First-principles data

Q: What does r2SCAN meta-GGA give for tetragonal Cs2PdGeO4 (P42/m, #84)?
A: The magnetic moment per atom is 0.00 μ_B/atom.

Q: What does r2SCAN meta-GGA give for trigonal Ta12Nb3Hg3N7 (P-31m, #162)?
A: The magnetic moment per atom is 0.00 μ_B/atom.

Q: What does r2SCAN meta-GGA give for tetragonal Co3Rh8Ge4 (P4/mmm, #123)?
A: The magnetic moment per atom is 0.52 μ_B/atom.

Task: estimate the r2SCAN meta-GGA result for monoclinic KMoO3F (P21/m, #11).
Answer: magnetic moment per atom 0.00 μ_B/atom